Computed values

[MACE-MPA-0 (machine-learned potential)] Co2GeLaP in I4mm: arithmetic mean of the Voigt and Reuss shear moduli = 63.15 GPa, modulus of elasticity (Hill average) = 159.4 GPa, C11 = 219.4 GPa, C12 = 68.04 GPa, C13 = 87.69 GPa, C33 = 117.9 GPa
[SevenNet-l3i5 (machine-learned potential)] CHf3N3Zr in Pm-3m: arithmetic mean of the Voigt and Reuss shear moduli = 134.5 GPa, modulus of elasticity (Hill average) = 344.2 GPa, C11 = 496.8 GPa, C12 = 142.5 GPa, C44 = 111.7 GPa, Poisson's ratio νH in the Hill approximation = 0.280
[PET-OMat-S (machine-learned potential)] K3MgZnBiO6 in C2: arithmetic mean of the Voigt and Reuss shear moduli = 41.74 GPa, modulus of elasticity (Hill average) = 106.9 GPa, Poisson's ratio νH in the Hill approximation = 0.281, speed of sound (longitudinal, polycrystalline) = 5.256 km/s, transverse sound velocity vt of the polycrystalline aggregate = 2.902 km/s, θD from the mean sound velocity = 396.7 K
[SevenNet-l3i5+D3(BJ) (machine-learned potential)] Cd6HgSe3Te4 in R3m: arithmetic mean of the Voigt and Reuss shear moduli = 11.27 GPa, modulus of elasticity (Hill average) = 30.99 GPa, C11 = 60.86 GPa, C12 = 34.79 GPa, C13 = 29.15 GPa, C33 = 64.27 GPa
[PET-OMAD-S (machine-learned potential)] COV2 in R3m: arithmetic mean of the Voigt and Reuss shear moduli = 120.8 GPa, modulus of elasticity (Hill average) = 313.1 GPa, C11 = 402.1 GPa, C12 = 134.3 GPa, C13 = 194.2 GPa, C33 = 483.7 GPa
[DFT (r2SCAN)] LaYO3 in P21/m: arithmetic mean of the Voigt and Reuss shear moduli = 39.36 GPa, modulus of elasticity (Hill average) = 107.2 GPa, Poisson's ratio νH in the Hill approximation = 0.361, speed of sound (longitudinal, polycrystalline) = 5.436 km/s, transverse sound velocity vt of the polycrystalline aggregate = 2.532 km/s
[DFT-PBEsol] CdPb2STe2 in P-3m1: arithmetic mean of the Voigt and Reuss shear moduli = 21.28 GPa, modulus of elasticity (Hill average) = 56.36 GPa, C11 = 83.12 GPa, C12 = 38.82 GPa, C13 = 41.84 GPa
[MACE-MPA-0 (machine-learned potential)] Ti2CoAl3 in P4/mmm: arithmetic mean of the Voigt and Reuss shear moduli = 79.55 GPa, modulus of elasticity (Hill average) = 202.3 GPa, C11 = 229.3 GPa, C12 = 90.85 GPa, C13 = 122.0 GPa, C33 = 199.5 GPa
[Stillinger-Weber (force field)] HgTe8Zn7 in P3m1: arithmetic mean of the Voigt and Reuss shear moduli = 19.09 GPa, modulus of elasticity (Hill average) = 50.80 GPa, C11 = 77.97 GPa, C12 = 38.13 GPa, C13 = 34.95 GPa, C33 = 78.11 GPa
[PET-OMat-S (machine-learned potential)] BaZrV2O8 in P-3m1: arithmetic mean of the Voigt and Reuss shear moduli = 27.08 GPa, modulus of elasticity (Hill average) = 71.03 GPa, C11 = 119.0 GPa, C12 = 60.48 GPa, C13 = 34.75 GPa, C33 = 84.66 GPa
[MACE-MPA-0 (machine-learned potential)] Al2CS in P-4m2: arithmetic mean of the Voigt and Reuss shear moduli = 58.63 GPa, modulus of elasticity (Hill average) = 150.4 GPa, C11 = 252.0 GPa, C12 = 51.19 GPa, C13 = 77.90 GPa, C33 = 144.7 GPa
[MACE-MPA-0 (machine-learned potential)] BaLu4O9Sr2 in R3: arithmetic mean of the Voigt and Reuss shear moduli = 59.38 GPa, modulus of elasticity (Hill average) = 152.2 GPa, C11 = 210.6 GPa, C12 = 85.99 GPa, C13 = 55.30 GPa, C33 = 231.1 GPa
[MACE-MPA-0 (machine-learned potential)] MgSe5Te2Zn6 in R3m: arithmetic mean of the Voigt and Reuss shear moduli = 20.28 GPa, modulus of elasticity (Hill average) = 53.31 GPa, C11 = 78.82 GPa, C12 = 33.17 GPa, C13 = 27.38 GPa, C33 = 97.43 GPa
[MACE-MPA-0 (machine-learned potential)] In2NbZn in P4/mmm: arithmetic mean of the Voigt and Reuss shear moduli = 46.82 GPa, modulus of elasticity (Hill average) = 121.8 GPa, C11 = 136.7 GPa, C12 = 75.03 GPa, C13 = 87.49 GPa, C33 = 145.7 GPa
[PET-OMat-S (machine-learned potential)] Al3HfIr4 in P4/mmm: arithmetic mean of the Voigt and Reuss shear moduli = 104.6 GPa, modulus of elasticity (Hill average) = 270.6 GPa, C11 = 335.3 GPa, C12 = 157.3 GPa, C13 = 164.5 GPa, C33 = 328.7 GPa
[MACE-MPA-0 (machine-learned potential)] Cd4P2RbSb in R-3m: arithmetic mean of the Voigt and Reuss shear moduli = 14.98 GPa, modulus of elasticity (Hill average) = 39.21 GPa, C11 = 67.04 GPa, C12 = 29.93 GPa, C13 = 21.81 GPa, C33 = 39.99 GPa
[PET-OMAD-S (machine-learned potential)] C2NTi3 in I4/mmm: arithmetic mean of the Voigt and Reuss shear moduli = 166.5 GPa, modulus of elasticity (Hill average) = 412.0 GPa, C11 = 476.6 GPa, C12 = 193.2 GPa, C13 = 115.8 GPa, C33 = 550.0 GPa
[EAM (force field)] AgAl2Cu5 in P4/mmm: arithmetic mean of the Voigt and Reuss shear moduli = 27.45 GPa, modulus of elasticity (Hill average) = 76.00 GPa, C11 = 136.1 GPa, C12 = 93.36 GPa, C13 = 102.8 GPa, C33 = 116.6 GPa
[PET-OMat-S (machine-learned potential)] CuRh4 in I4/m: arithmetic mean of the Voigt and Reuss shear moduli = 108.1 GPa, modulus of elasticity (Hill average) = 278.7 GPa, C11 = 334.8 GPa, C12 = 155.9 GPa, C13 = 170.8 GPa, C33 = 319.2 GPa
[PET-MAD-S 1.6 (machine-learned potential)] Ge3Si6Sn in I-4m2: arithmetic mean of the Voigt and Reuss shear moduli = 44.32 GPa, modulus of elasticity (Hill average) = 111.3 GPa, C11 = 140.4 GPa, C12 = 32.32 GPa, C13 = 54.62 GPa, C33 = 119.8 GPa
[PET-OMat-S (machine-learned potential)] Al4Cu2Fe in I4/mmm: arithmetic mean of the Voigt and Reuss shear moduli = 64.62 GPa, modulus of elasticity (Hill average) = 161.4 GPa, C11 = 201.6 GPa, C12 = 36.37 GPa, C13 = 76.39 GPa, C33 = 185.3 GPa
[MACE-MPA-0 (machine-learned potential)] CuNiSi2Ti in I-4m2: arithmetic mean of the Voigt and Reuss shear moduli = 63.66 GPa, modulus of elasticity (Hill average) = 167.4 GPa, C11 = 187.2 GPa, C12 = 121.3 GPa, C13 = 117.7 GPa, C33 = 290.1 GPa
[MACE-MPA-0 (machine-learned potential)] CoCu2Ni in I-4m2: arithmetic mean of the Voigt and Reuss shear moduli = 75.14 GPa, modulus of elasticity (Hill average) = 195.9 GPa, C11 = 221.3 GPa, C12 = 134.9 GPa, C13 = 139.7 GPa, C33 = 225.6 GPa
[DFT-PBEsol] Hg2STe4Zn3 in R3m: arithmetic mean of the Voigt and Reuss shear moduli = 17.58 GPa, modulus of elasticity (Hill average) = 46.99 GPa, C11 = 70.52 GPa, C12 = 35.14 GPa, C13 = 32.80 GPa, C33 = 91.07 GPa
[MACE-MPA-0 (machine-learned potential)] LaRh2Pd4 in I4/mmm: arithmetic mean of the Voigt and Reuss shear moduli = 39.69 GPa, modulus of elasticity (Hill average) = 107.2 GPa, C11 = 150.0 GPa, C12 = 114.9 GPa, C13 = 81.06 GPa, C33 = 228.9 GPa
[PET-OMat-S (machine-learned potential)] Be2Br3Cl3Cs2 in P1: arithmetic mean of the Voigt and Reuss shear moduli = 3.27 GPa, modulus of elasticity (Hill average) = 8.56 GPa, frequency of the highest optical mode at Γ in the computed cell = 602.3 1/cm, energy of mixing ΔE_mix (reference states: CsBeCl3 and CsBeBr3, both in space group C2/m) = -3.799 meV per atom, Poisson's ratio νH in the Hill approximation = 0.311, speed of sound (longitudinal, polycrystalline) = 1.974 km/s
[MACE-MPA-0 (machine-learned potential)] Al3Ba2GaO8 in P1: arithmetic mean of the Voigt and Reuss shear moduli = 39.70 GPa, modulus of elasticity (Hill average) = 102.2 GPa, frequency of the highest optical mode at Γ in the computed cell = 886.3 1/cm, energy of mixing ΔE_mix (reference states: BaAl2O4 and BaGa2O4, both in space group Ama2) = 1.761 meV per atom, Poisson's ratio νH in the Hill approximation = 0.286, speed of sound (longitudinal, polycrystalline) = 5.641 km/s
[DFT (r2SCAN)] Hg2Ge2P3Bi in C2: arithmetic mean of the Voigt and Reuss shear moduli = 27.11 GPa, modulus of elasticity (Hill average) = 70.76 GPa, Poisson's ratio νH in the Hill approximation = 0.305, speed of sound (longitudinal, polycrystalline) = 3.711 km/s, transverse sound velocity vt of the polycrystalline aggregate = 1.965 km/s, θD from the mean sound velocity = 223.4 K
[PET-OMAD-S (machine-learned potential)] CuPdSrZn in R3m: arithmetic mean of the Voigt and Reuss shear moduli = 23.64 GPa, modulus of elasticity (Hill average) = 61.85 GPa, C11 = 124.0 GPa, C12 = 56.17 GPa, C13 = 19.06 GPa, C33 = 75.51 GPa
[PET-OMAD-S (machine-learned potential)] Mg3BN3 in P4/mmm, at 10 GPa: arithmetic mean of the Voigt and Reuss shear moduli = 63.53 GPa, modulus of elasticity (Hill average) = 168.6 GPa, C11 = 328.4 GPa, C12 = 75.76 GPa, C13 = 85.85 GPa, C33 = 308.8 GPa
[PET-MAD-S 1.6 (machine-learned potential)] LaPdSi in P-6m2: arithmetic mean of the Voigt and Reuss shear moduli = 26.75 GPa, modulus of elasticity (Hill average) = 72.38 GPa, C11 = 133.9 GPa, C12 = 90.34 GPa, C13 = 56.38 GPa, C33 = 93.85 GPa
[DFT-PBEsol] CdHgSeTe in R3m: arithmetic mean of the Voigt and Reuss shear moduli = 14.18 GPa, modulus of elasticity (Hill average) = 38.58 GPa, C11 = 70.30 GPa, C12 = 36.81 GPa, C13 = 31.83 GPa, C33 = 72.52 GPa